{"compound": "ScO", "space_group": "R-3m", "system": "(11-20) surface, 8.2 Å film", "method": "N12", "remark": "doubtful: it includes the strain energy of another functional's geometry", "surface energy per unit area [J/m2]": 1.13}
{"compound": "Ti2Si (100) surface", "space_group": "I4/mcm", "system": "15.2 Å film", "method": "DFT-HSE06", "remark": "doubtful: it includes the strain energy of another functional's geometry", "surface energy per unit area [J/m2]": 2.94}